First-principles data

According to RPBE on r2SCAN geometries, amorphous Ru₅₀Zr₅₀ with one added Mo atom (relaxed from the largest voids, mean over sites) (remark: not checked against measurements; a learned potential made the glass; some hops end in hardly any well; other atoms move most in some hops; some hops don't start from their lowest state) has a solution energy at the easiest hop's saddle (against bulk Mo) of 1.85 eV. According to PBEsol on r2SCAN geometries, amorphous Ni₆₀Nb₄₀ with one added Cu atom (relaxed from the largest voids, mean over sites) (remark: not checked against measurements; a learned potential made the glass; other atoms move most in some hops) has a solution energy at the easiest hop's saddle (against bulk Cu) of 1.83 eV. At the DFT-r2SCAN level, amorphous Cu₅₀Zr₅₀ with one added Ag atom (relaxed from the largest voids, mean over sites) (remark: not checked against measurements; a learned potential made the glass; other atoms move most in some hops) shows a solution energy at the easiest hop's saddle (against bulk Ag) of 1.54 eV. At the PBEsol on r2SCAN geometries level, amorphous Ru₈₀P₂₀ with one added Ti atom (relaxed from the largest voids, mean over sites) (remark: not checked against measurements; a learned potential made the glass; other atoms move most in some hops) shows a solution energy at the easiest hop's saddle (against bulk Ti) of 0.79 eV. At the DFT-r2SCAN level, amorphous Ni₆₀Nb₄₀ with one added Mo atom (relaxed from the largest voids, mean over sites) (remark: not checked against measurements; a learned potential made the glass; some hops end in hardly any well) shows a solution energy at the easiest hop's saddle (against bulk Mo) of 2.41 eV. According to PBEsol on r2SCAN geometries, amorphous Ru₅₀Ta₅₀ with one added Pd atom (relaxed from the largest voids, mean over sites) (remark: not checked against measurements; a learned potential made the glass; other atoms move most in some hops) has a solution energy at the easiest hop's saddle (against bulk Pd) of 1.09 eV. According to DFT-r2SCAN, amorphous Cu₅₀Ta₅₀ with one added Si atom (relaxed from the largest voids, mean over sites) (remark: not checked against measurements; a learned potential made the glass; other atoms move most in some hops) has a solution energy at the easiest hop's saddle (against bulk Si) of 0.11 eV.